DFT results

Compound  Space group  Case  Theory  Remark  Substitution energy [eV]
corundum-type Ti2O3  R-3c  Ge substituting for Ti, 1 in 16  LDA  doubtful: it includes the strain energy of another functional's geometry  4.9
SnZrHf2Se8  P2/m  antimony-for-selenium substitution (site 3 of 4), 1/16 substitution  HSE06+D3(BJ)  doubtful: it includes the strain energy of another functional's geometry  2.0
Al4CuCo2Ru  C2/m  iridium-for-cobalt substitution, 1/8 substitution  HSE06  -  -1.4
HgLiCsTe2  I-4m2  zinc-for-lithium substitution, 1/5 substitution  HSE06  doubtful: it includes the strain energy of another functional's geometry  2.1
SnZnCu2O4  Pmm2  magnesium-for-copper substitution (site 1 of 2), 1/8 substitution  HSE06+D3(BJ)  doubtful: it includes the strain energy of another functional's geometry  -4.0
Ga2ZnSiAs4  I-42m  germanium-for-gallium substitution, 1/10 substitution  SG4  doubtful: it includes the strain energy of another functional's geometry  1.3
Hf4CaS8  R-3m  molybdenum-for-hafnium substitution (site 1 of 2), 1/8 substitution  PBEsol  -  3.0
YAG garnet  -  hafnium-for-yttrium substitution, 1/12 substitution  TM  doubtful: it includes the strain energy of another functional's geometry  2.4
MgCu2SiTe4  I-42m  Ge substituting for Si, 1 in 4  r²SCAN  -  0.1
Zn5Au7La  C2  platinum-for-gold substitution (next to 9 Au, 1 La and 4 Zn), 1/14 substitution  r2SCAN+rVV10  doubtful: it includes the strain energy of another functional's geometry  -0.3
zinc-blende CdS  F-43m  Re substituting for Cd, 1 in 16  PBEsol  -  4.1
Al4GaAg3La2  P-4m2  cadmium-for-gallium substitution, 1/4 substitution  r2SCAN+SOC  doubtful: it includes the strain energy of another functional's geometry  0.6